* orthorhombic Ca2GaAl (space group Cmcm): DFT (LDA) E_form -0.4 eV atom⁻¹
* Cu3GeS4 (space group I-42m): DFT (LDA) E_form -0.5 eV atom⁻¹
* cubic CsAlH4 (cesium aluminum hydride) (space group F-43m): r2SCAN+D3(BJ) E_form -0.3 eV atom⁻¹ [lab value: CsAlH4 (phase not stated): formation enthalpy = -0.285 eV/atom (298 K)]
* monoclinic NbMo3Pd8 (space group C2/m): DFT-HSE06 E_form -0.2 eV atom⁻¹
* orthorhombic V2MoAl (space group Ama2): AM05 E_form -0.2 eV atom⁻¹
* trigonal TaTiN2 (space group P31m): BEEF-vdW E_form -1.2 eV atom⁻¹
* orthorhombic Cu2Au (space group Immm): DFT (LDA) (remark: doubtful: it includes the strain energy of another functional's geometry) E_form 0.0 eV atom⁻¹
* Hf4Se4TeS3 (space group P3m1): r2SCAN+D3(BJ) E_form -1.6 eV atom⁻¹
* rhombohedral LiRhS2 (space group R-3m): RPA@r2SCAN E_form -1.0 eV atom⁻¹
* monoclinic CaAs2 (space group C2/m): rVV10 (remark: doubtful: it includes the strain energy of another functional's geometry) E_form -0.6 eV atom⁻¹
* tetragonal In4GeBi2S (space group I-42m): DFT-HSE06 E_form -0.1 eV atom⁻¹
* tetragonal Nb2RhNiCu2Al2 (space group P-4m2): r2SCAN+rVV10 E_form -0.4 eV atom⁻¹
* tetragonal BaNiSnGe2 (space group I4mm): DFT-r2SCAN E_form -0.4 eV atom⁻¹
* In2GaAl2As5 (space group Imm2): PET-MAD-S 1.6+D3(BJ) (machine-learned potential) E_form -0.5 eV atom⁻¹
* anti-ReO3-type sodium nitride: DFT-HSE06 E_form 0.3 eV atom⁻¹
* orthorhombic VWAuPt (space group Pmmm): PET-OMat-S (machine-learned potential) E_form 0.0 eV atom⁻¹